- (2×1)-reconstructed Si(100) surface with each dimer capped by one NH₂ and one H and all NH₂ on the same side of the row, band of the antisymmetric N-H stretch of NH2 bonded to Si (4 modes per cell), 1.2 nm² supercell: PBEsol bond length averaged over the stretching bonds 1.024 Å
- OH-terminated amorphous SiO₂ (4.1 OH nm⁻²), band of the symmetric C-H stretch of CH2 bonded to C and N (2 modes per cell) at the reacting site after the step O-H* + Hf(NEtMe)4 → O-Hf(NEtMe)3* + HNEtMe, 1.5 nm² supercell: r2SCAN+rVV10 (remark: one small patch, and a learned potential made the glass; the product may have lower forms) bond length averaged over the stretching bonds 1.103 Å, Cartesian IFC between the bonded atoms in the bond direction 27.0 eV/Å²
- β-Si₃N₄(0001) surface terminated with 6.0 NH₂ and 6.0 NH per nm², band of the antisymmetric N-H stretch of weakly hydrogen-bonded NH2 bonded to Si (5 modes per cell) at the reacting site before the step N-H* + Hf(NEtMe)4 → N-Hf(NEtMe)3* + HNEtMe, 1.5 nm² supercell: PBEsol bond length averaged over the stretching bonds 1.023 Å
- hydrogen-terminated germanium (100)-(2×1) with one hydrogen atom at each end of every dimer, band of the Ge-H stretch of GeH bonded to three Ge (one mode per cell) at the reacting site before the step Ge-H* + HfCl4 → Ge-Cl* + HfHCl3, 1.3 nm² supercell: rev-vdW-DF2 bond length averaged over the stretching bonds 1.557 Å
- hydroxylated (0001) surface of α-Al₂O₃ at a bridging OH coverage of 15.3 nm⁻², band of the C-H stretch of CH3 bonded to O (one mode per cell) at the reacting site after the step O-H* + Hf(OMe)4 → O-Hf(OMe)3* + MeOH, 1.4 nm² supercell: r2SCAN+rVV10 (remark: the product may have lower forms) bond length averaged over the stretching bonds 1.101 Å, Cartesian IFC between the bonded atoms in the bond direction 27.3 eV/Å²
- H₂S/zb-ZnS(110) (one molecule per top-layer Zn, 1/3 dissociated into SH and H), band of the S-H stretch of SH2 bonded to Zn (the 4th highest in wavenumber of 6 such; one mode per cell), 1.2 nm² supercell: PBEsol bond length averaged over the stretching bonds 1.393 Å
- diamond(111), with one H on each top C atom, band of the symmetric Si-C stretch of CH3 bonded to Si (one mode per cell) at the reacting site after the step C-H* + SiMe3(NMe2) → C-SiMe3* + HNMe2, 0.9 nm² cell: PBEsol (remark: the product may have lower forms) bond length averaged over the stretching bonds 1.902 Å
- clean Si0.75Ge0.25(001)-2×1, band of the Si-H stretch of SiH3 bonded to Si (one mode per cell) at the reacting site after the step SiH4(g) → SiH3* + H* (at the two atoms of one dimer (bare Si and bare Si)), 2.4 nm² supercell: PBEsol (remark: the product may have lower forms) bond length averaged over the stretching bonds 1.500 Å